Calculated properties

When Ca2PI (space group R-3m) is calculated with r²SCAN+D3(BJ), the calculated smallest direct gap is 2.249 eV. We ran DFT-PBEsol on neutral V_As (site 1 of 7) in In3Ga4As7 (space group Cm) (42-atom host supercell) (remark: doubtful: the moment doesn't fit the electron count, so bands are partly filled on this k-mesh) and found that its total spin magnetic moment of the cell is 0.553 Bohr magnetons and its largest single-site spin moment (m_max) is 0.103 Bohr magnetons. When AlIn5As6 (space group Cm) is calculated with PET-OMAD-S (machine-learned potential), the formation energy from the elements is -0.23 eV/atom. We ran PW91+U on Eu_K (10-fold site) in K4ZnP2 (space group R-3m) (substituted fraction x = 1/16) (remark: doubtful) and found that its total spin magnetic moment of the cell is 7 Bohr magnetons and its largest single-site spin moment (m_max) is 6.754 Bohr magnetons. We ran DFT-PBEsol on a freestanding sheet of HfSnS4 (space group C2/m) (3-layer-thick film) (remark: doubtful: the gap is so narrow that the bands may be crossed or inverted) and found that its calculated band gap is 0.12 eV. We ran DFT-PBE on SrSnSe2 (space group R-3m) and found that its calculated smallest direct gap is 1.075 eV. We ran DFT-PBEsol on Si substituting for Ga (site 3 of 3) in Ga3AlO6 (space group Cm) (1 in 9) and found that its energy of substitution is -0.59 eV. We ran DFT-PBE on PdNiSi2 (space group P21/m) and found that its electronic DOS in a window of about ±0.2 eV centered on the Fermi energy is 0.354 states/eV per atom.